1. orthorhombic Y3MgCu3 (space group Cmcm): DFT (r2SCAN) reflectance (450 nm) 46 %, reflectance (550 nm) 66 %, reflectance (633 nm) 71 %, reflectance (650 nm) 72 %
2. tetragonal Zr4RhCd (space group P4/mmm): DFT (r2SCAN) reflectance (450 nm) 56 %, reflectance (550 nm) 58 %, reflectance (633 nm) 58 %, reflectance (650 nm) 58 %
3. monoclinic Ag5BiSe6 (space group C2/m): DFT (r2SCAN) reflectance (450 nm) 36 %, reflectance (550 nm) 30 %, reflectance (633 nm) 48 %, reflectance (650 nm) 51 %
4. rhombohedral Mg2Au4AlSn (space group R-3m): DFT (r2SCAN) reflectance (450 nm) 78 %, reflectance (550 nm) 79 %, reflectance (633 nm) 79 %, reflectance (650 nm) 80 %